Computed values

When NiVTa (Amm2, orthorhombic) is calculated with r²SCAN, the spectral reflectance R(λ) at 450 nm is 59 %, the spectral reflectance R(λ) at 550 nm is 57 %, the spectral reflectance R(λ) at 633 nm is 61 % and the spectral reflectance R(λ) at 650 nm is 62 %. When V2NbSi (Cmcm, orthorhombic) is calculated with r²SCAN, the spectral reflectance R(λ) at 450 nm is 51 %, the spectral reflectance R(λ) at 550 nm is 53 %, the spectral reflectance R(λ) at 633 nm is 55 % and the spectral reflectance R(λ) at 650 nm is 55 %. When Ga7Pd4Mg3 (C2/m, monoclinic) is calculated with r²SCAN, the spectral reflectance R(λ) at 450 nm is 57 %, the spectral reflectance R(λ) at 550 nm is 60 %, the spectral reflectance R(λ) at 633 nm is 59 % and the spectral reflectance R(λ) at 650 nm is 59 %. When NiPdAs (P4/nmm) is calculated with r²SCAN, the spectral reflectance R(λ) at 450 nm is 44 %, the spectral reflectance R(λ) at 550 nm is 49 %, the spectral reflectance R(λ) at 633 nm is 47 % and the spectral reflectance R(λ) at 650 nm is 47 %. When Ni3Zr2Si5 (Ibam, orthorhombic) is calculated with r²SCAN, the spectral reflectance R(λ) at 450 nm is 48 %, the spectral reflectance R(λ) at 550 nm is 50 %, the spectral reflectance R(λ) at 633 nm is 53 % and the spectral reflectance R(λ) at 650 nm is 53 %. We ran r²SCAN on Sc2Ce2Si2C (I4/mmm, tetragonal) and found that its spectral reflectance R(λ) at 450 nm is 44 %, its spectral reflectance R(λ) at 550 nm is 42 %, its spectral reflectance R(λ) at 633 nm is 43 % and its spectral reflectance R(λ) at 650 nm is 43 %. When Ga2InZnBa (Imm2, orthorhombic) is calculated with r²SCAN, the spectral reflectance R(λ) at 450 nm is 59 %, the spectral reflectance R(λ) at 550 nm is 55 %, the spectral reflectance R(λ) at 633 nm is 59 % and the spectral reflectance R(λ) at 650 nm is 60 %. We ran r²SCAN on Y4AsPSe2 (P2/m, monoclinic) and found that its spectral reflectance R(λ) at 450 nm is 25 %, its spectral reflectance R(λ) at 550 nm is 18 %, its spectral reflectance R(λ) at 633 nm is 8 % and its spectral reflectance R(λ) at 650 nm is 7 %. We ran r²SCAN on Ga2Cu9Sc (R-3m, rhombohedral) and found that its spectral reflectance R(λ) at 450 nm is 63 %, its spectral reflectance R(λ) at 550 nm is 66 %, its spectral reflectance R(λ) at 633 nm is 69 % and its spectral reflectance R(λ) at 650 nm is 69 %. When CuNbSi (Pnma, orthorhombic) is calculated with r²SCAN, the spectral reflectance R(λ) at 450 nm is 49 %, the spectral reflectance R(λ) at 550 nm is 50 %, the spectral reflectance R(λ) at 633 nm is 49 % and the spectral reflectance R(λ) at 650 nm is 49 %. When Sc6CSe5 (C2/m, monoclinic) is calculated with r²SCAN, the spectral reflectance R(λ) at 450 nm is 23 %, the spectral reflectance R(λ) at 550 nm is 17 %, the spectral reflectance R(λ) at 633 nm is 22 % and the spectral reflectance R(λ) at 650 nm is 24 %. We ran r²SCAN on Ga2Zr5Si2 (Cmce, orthorhombic) and found that its spectral reflectance R(λ) at 450 nm is 48 %, its spectral reflectance R(λ) at 550 nm is 50 %, its spectral reflectance R(λ) at 633 nm is 50 % and its spectral reflectance R(λ) at 650 nm is 50 %. We ran r²SCAN on Pt2RhB (Pmmn, orthorhombic) and found that its spectral reflectance R(λ) at 450 nm is 52 %, its spectral reflectance R(λ) at 550 nm is 59 %, its spectral reflectance R(λ) at 633 nm is 66 % and its spectral reflectance R(λ) at 650 nm is 67 %. We ran r²SCAN on Y2SnGe (P21/m) and found that its spectral reflectance R(λ) at 450 nm is 46 %, its spectral reflectance R(λ) at 550 nm is 46 %, its spectral reflectance R(λ) at 633 nm is 41 % and its spectral reflectance R(λ) at 650 nm is 40 %. When La2Pd4As3Te (P-4m2) is calculated with r²SCAN, the spectral reflectance R(λ) at 450 nm is 46 %, the spectral reflectance R(λ) at 550 nm is 43 %, the spectral reflectance R(λ) at 633 nm is 47 % and the spectral reflectance R(λ) at 650 nm is 47 %. We ran r²SCAN on GaPd2Ca5 (I4/mcm, tetragonal) and found that its spectral reflectance R(λ) at 450 nm is 59 %, its spectral reflectance R(λ) at 550 nm is 58 %, its spectral reflectance R(λ) at 633 nm is 64 % and its spectral reflectance R(λ) at 650 nm is 64 %. When Pt4Pd4V (I4/mmm, tetragonal) is calculated with r²SCAN, the spectral reflectance R(λ) at 450 nm is 71 %, the spectral reflectance R(λ) at 550 nm is 75 %, the spectral reflectance R(λ) at 633 nm is 76 % and the spectral reflectance R(λ) at 650 nm is 77 %. When In3AuPtSc3 (P-6, hexagonal) is calculated with r²SCAN, the spectral reflectance R(λ) at 450 nm is 48 %, the spectral reflectance R(λ) at 550 nm is 54 %, the spectral reflectance R(λ) at 633 nm is 58 % and the spectral reflectance R(λ) at 650 nm is 60 %. When AlPtFeHf (F-43m, cubic) is calculated with r²SCAN, the spectral reflectance R(λ) at 450 nm is 46 %, the spectral reflectance R(λ) at 550 nm is 41 %, the spectral reflectance R(λ) at 633 nm is 41 % and the spectral reflectance R(λ) at 650 nm is 41 %. When InPt5 (Cmmm, orthorhombic) is calculated with r²SCAN, the spectral reflectance R(λ) at 450 nm is 63 %, the spectral reflectance R(λ) at 550 nm is 67 %, the spectral reflectance R(λ) at 633 nm is 67 % and the spectral reflectance R(λ) at 650 nm is 67 %. We ran r²SCAN on Zn6IrRhSr2 (R-3m, rhombohedral) and found that its spectral reflectance R(λ) at 450 nm is 39 %, its spectral reflectance R(λ) at 550 nm is 36 %, its spectral reflectance R(λ) at 633 nm is 38 % and its spectral reflectance R(λ) at 650 nm is 38 %. We ran r²SCAN on Pd2Y2Ca (P4/mbm, tetragonal) and found that its spectral reflectance R(λ) at 450 nm is 44 %, its spectral reflectance R(λ) at 550 nm is 51 %, its spectral reflectance R(λ) at 633 nm is 56 % and its spectral reflectance R(λ) at 650 nm is 56 %. We ran r²SCAN on Nb14WAu (Cmmm) and found that its spectral reflectance R(λ) at 450 nm is 55 %, its spectral reflectance R(λ) at 550 nm is 61 %, its spectral reflectance R(λ) at 633 nm is 65 % and its spectral reflectance R(λ) at 650 nm is 65 %. When ordered Cu2In0.5Al0.5 (F-43m, cubic) is calculated with r²SCAN, the spectral reflectance R(λ) at 450 nm is 69 %, the spectral reflectance R(λ) at 550 nm is 73 %, the spectral reflectance R(λ) at 633 nm is 75 % and the spectral reflectance R(λ) at 650 nm is 76 %.